Relaxed structures from a DFT study of the etch step (*N)2(*NH)GaBr → the surface without it + GaBr(g) (GaBr leaving; once the site has reacted with 1 HBr) on bare GaN(10-10)

They can include metastable forms, forms that only their symmetry keeps from distorting, and reference structures, such as a clean host or a free molecule. Many lattices were held, and may come from another functional. Learned potentials proposed many of the starting structures, and made any amorphous part.

A slab (1 Br, 48 Ga, 1 H and 48 N atoms), relaxed in r2SCAN+rVV10 with the first 48 atoms held:
98
Lattice="10.8451 0 0 -4.9375 9.0948 0 0 0 25" pbc="T T F"
N 8.517 0.959 6
N 0.464 2.475 6
N 3.256 3.991 6
N 6.048 5.507 6
N -2.005 7.022 6
N 0.787 8.538 6
Ga 1.319 0.9 6.248
Ga 4.111 2.416 6.248
Ga 6.903 3.932 6.249
Ga -1.15 5.448 6.248
Ga 1.642 6.963 6.248
Ga 4.434 8.479 6.248
Ga 6.825 0.746 6.797
Ga -1.228 2.262 6.797
Ga 1.564 3.777 6.797
Ga 4.356 5.293 6.797
Ga -3.697 6.809 6.797
Ga -0.904 8.325 6.797
N 3.105 0.939 6.881
N 5.897 2.455 6.882
N -2.155 3.97 6.882
N 0.637 5.486 6.881
N 3.429 7.002 6.881
N -4.624 8.518 6.881
N 7.118 0.207 8.729
N -0.935 1.723 8.729
N 1.857 3.238 8.729
N 4.649 4.754 8.729
N -3.404 6.27 8.729
N -0.612 7.786 8.729
Ga -0.011 0.02 8.779
Ga 2.781 1.536 8.779
Ga 5.574 3.052 8.779
Ga -2.48 4.567 8.779
Ga 0.313 6.083 8.779
Ga 3.105 7.599 8.779
N 1.699 0.199 9.649
Ga 8.215 1.515 9.622
N 4.491 1.715 9.649
Ga 0.163 3.03 9.622
N 7.283 3.232 9.65
Ga 2.955 4.546 9.622
N -0.77 4.747 9.649
Ga 5.747 6.062 9.622
N 2.023 6.262 9.649
Ga -2.306 7.577 9.622
N 4.815 7.778 9.649
Ga 0.486 9.093 9.622
Ga 1.398 0.753 11.515
N 8.509 0.934 11.467
Ga 4.182 2.254 11.526
N 0.469 2.466 11.468
Ga 6.949 3.796 11.494
N 3.282 3.985 11.467
Ga -1.081 5.32 11.488
N 6.064 5.535 11.497
Ga 1.729 6.85 11.493
N -2.008 7.028 11.483
Ga 4.533 8.33 11.524
N 0.755 8.54 11.497
Ga 9.59 2.287 12.313
Ga 1.559 3.816 12.312
N 8.669 3.982 12.333
N 0.637 5.51 12.332
Ga 6.8 0.766 12.357
N 5.881 2.476 12.415
Ga 4.354 5.327 12.357
Ga -3.673 6.851 12.429
N 3.419 7.029 12.415
Ga -0.954 8.329 12.428
N 3.065 0.955 12.47
N -4.616 8.56 12.471
N 9.816 1.754 14.17
N 1.882 3.334 14.168
Ga 8.354 4.387 14.216
Ga 0.468 5.994 14.214
N 7.099 0.155 14.257
N 4.703 4.742 14.257
N -3.335 6.181 14.268
N -0.575 7.68 14.266
Ga 10.797 0.062 14.361
Ga 2.769 1.589 14.36
Ga 5.568 3.001 14.354
Ga 3.151 7.577 14.354
Ga 5.303 0.086 14.913
Ga 8.081 1.636 14.884
Ga 2.926 4.725 14.882
Ga 5.738 6.211 14.912
Ga 0.167 3.023 15.011
N -0.792 4.787 15.075
N 4.468 1.685 15.153
N 7.25 3.217 15.179
N 2.052 6.284 15.176
N 4.854 7.782 15.154
N 1.277 0.981 15.387
Ga -1.83 6.702 15.355
H 1.538 0.501 16.249
Br -2.193 7.401 17.509

A slab (1 Br, 48 Ga, 1 H and 48 N atoms), relaxed in r2SCAN+rVV10 with the first 48 atoms held:
98
Lattice="10.8451 0 0 -4.9375 9.0948 0 0 0 25" pbc="T T F"
N 8.517 0.959 6
N 0.464 2.475 6
N 3.256 3.991 6
N 6.048 5.507 6
N -2.005 7.022 6
N 0.787 8.538 6
Ga 1.319 0.9 6.248
Ga 4.111 2.416 6.248
Ga 6.903 3.932 6.249
Ga -1.15 5.448 6.248
Ga 1.642 6.963 6.248
Ga 4.434 8.479 6.248
Ga 6.825 0.746 6.797
Ga -1.228 2.262 6.797
Ga 1.564 3.777 6.797
Ga 4.356 5.293 6.797
Ga -3.697 6.809 6.797
Ga -0.904 8.325 6.797
N 3.105 0.939 6.881
N 5.897 2.455 6.882
N -2.155 3.97 6.882
N 0.637 5.486 6.881
N 3.429 7.002 6.881
N -4.624 8.518 6.881
N 7.118 0.207 8.729
N -0.935 1.723 8.729
N 1.857 3.238 8.729
N 4.649 4.754 8.729
N -3.404 6.27 8.729
N -0.612 7.786 8.729
Ga -0.011 0.02 8.779
Ga 2.781 1.536 8.779
Ga 5.574 3.052 8.779
Ga -2.48 4.567 8.779
Ga 0.313 6.083 8.779
Ga 3.105 7.599 8.779
N 1.699 0.199 9.649
Ga 8.215 1.515 9.622
N 4.491 1.715 9.649
Ga 0.163 3.03 9.622
N 7.283 3.232 9.65
Ga 2.955 4.546 9.622
N -0.77 4.747 9.649
Ga 5.747 6.062 9.622
N 2.023 6.262 9.649
Ga -2.306 7.577 9.622
N 4.815 7.778 9.649
Ga 0.486 9.093 9.622
Ga 1.42 0.755 11.514
N 8.501 0.928 11.456
Ga 4.191 2.264 11.54
N 0.49 2.471 11.462
Ga 6.939 3.807 11.476
N 3.275 3.991 11.472
Ga -1.054 5.351 11.467
N 6.046 5.528 11.474
Ga 1.697 6.832 11.535
N -2.008 7.032 11.472
Ga 4.517 8.318 11.519
N 0.759 8.543 11.479
Ga 9.61 2.267 12.265
Ga 1.547 3.839 12.332
N -2.147 3.964 12.267
Ga 6.795 0.753 12.352
Ga 4.352 5.325 12.367
Ga -3.677 6.848 12.425
N 3.404 7.024 12.438
N -4.616 8.554 12.433
N 3.089 0.955 12.472
N 5.914 2.5 12.481
N 0.588 5.51 12.457
Ga -0.942 8.303 12.477
Ga -2.452 4.587 14.009
N 9.838 1.688 14.098
N 1.925 3.305 14.155
N 7.447 6.17 14.201
N 7.108 0.197 14.269
Ga 2.84 1.574 14.348
N 4.662 4.741 14.292
N -0.601 7.741 14.265
Ga 5.869 9.083 14.306
Ga 5.564 3.046 14.407
Ga 0.278 6.091 14.42
Ga 3.109 7.571 14.375
Ga 8.141 1.627 14.818
Ga 5.284 0.073 14.9
Ga 2.868 4.745 14.89
Ga 5.739 6.221 14.874
Ga 0.278 2.81 14.972
N 4.517 1.712 15.218
N -0.79 4.501 15.228
N 1.988 6.289 15.226
N 4.828 7.778 15.164
N 1.274 0.981 15.348
N 7.406 3.3 15.263
H 1.502 0.525 16.23
Ga -2.204 4.218 16.461
Br 8.298 4.619 18.643

A slab (1 Br, 48 Ga, 1 H and 48 N atoms), relaxed in r2SCAN+rVV10 with the first 48 atoms held:
98
Lattice="10.8451 0 0 -4.9375 9.0948 0 0 0 25" pbc="T T F"
N 8.517 0.959 6
N 0.464 2.475 6
N 3.256 3.991 6
N 6.048 5.507 6
N -2.005 7.022 6
N 0.787 8.538 6
Ga 1.319 0.9 6.248
Ga 4.111 2.416 6.248
Ga 6.903 3.932 6.249
Ga -1.15 5.448 6.248
Ga 1.642 6.963 6.248
Ga 4.434 8.479 6.248
Ga 6.825 0.746 6.797
Ga -1.228 2.262 6.797
Ga 1.564 3.777 6.797
Ga 4.356 5.293 6.797
Ga -3.697 6.809 6.797
Ga -0.904 8.325 6.797
N 3.105 0.939 6.881
N 5.897 2.455 6.882
N -2.155 3.97 6.882
N 0.637 5.486 6.881
N 3.429 7.002 6.881
N -4.624 8.518 6.881
N 7.118 0.207 8.729
N -0.935 1.723 8.729
N 1.857 3.238 8.729
N 4.649 4.754 8.729
N -3.404 6.27 8.729
N -0.612 7.786 8.729
Ga -0.011 0.02 8.779
Ga 2.781 1.536 8.779
Ga 5.574 3.052 8.779
Ga -2.48 4.567 8.779
Ga 0.313 6.083 8.779
Ga 3.105 7.599 8.779
N 1.699 0.199 9.649
Ga 8.215 1.515 9.622
N 4.491 1.715 9.649
Ga 0.163 3.03 9.622
N 7.283 3.232 9.65
Ga 2.955 4.546 9.622
N -0.77 4.747 9.649
Ga 5.747 6.062 9.622
N 2.023 6.262 9.649
Ga -2.306 7.577 9.622
N 4.815 7.778 9.649
Ga 0.486 9.093 9.622
Ga 1.419 0.754 11.514
N 8.5 0.928 11.456
Ga 4.191 2.262 11.54
N 0.488 2.47 11.462
Ga 6.94 3.807 11.478
N 3.274 3.989 11.471
Ga -1.056 5.348 11.469
N 6.045 5.526 11.473
Ga 1.696 6.831 11.535
N -2.009 7.03 11.471
Ga 4.517 8.318 11.519
N 0.759 8.541 11.479
Ga 9.608 2.268 12.267
Ga 1.547 3.837 12.332
N -2.149 3.965 12.274
Ga 6.794 0.75 12.352
Ga 4.351 5.323 12.365
Ga -3.678 6.847 12.423
N 3.404 7.022 12.437
N -4.617 8.553 12.433
N 3.089 0.952 12.47
N 5.914 2.498 12.481
N 0.587 5.507 12.457
Ga -0.942 8.3 12.476
Ga -2.453 4.59 14.02
N 9.837 1.683 14.099
N 1.925 3.3 14.154
N 7.444 6.172 14.199
N 7.106 0.192 14.268
Ga 2.84 1.57 14.346
N 4.662 4.737 14.291
N -0.601 7.736 14.264
Ga 5.867 9.077 14.305
Ga 5.564 3.041 14.406
Ga 0.279 6.086 14.42
Ga 3.109 7.566 14.374
Ga 8.14 1.619 14.817
Ga 5.283 0.068 14.9
Ga 2.868 4.739 14.89
Ga 5.738 6.218 14.872
Ga 0.281 2.802 14.972
N 4.516 1.708 15.217
N -0.789 4.495 15.23
N 1.989 6.284 15.225
N 4.826 7.774 15.166
N 1.274 0.977 15.347
N 7.406 3.293 15.266
H 1.502 0.525 16.23
Ga -2.18 4.161 16.473
Br 8.427 4.383 18.696
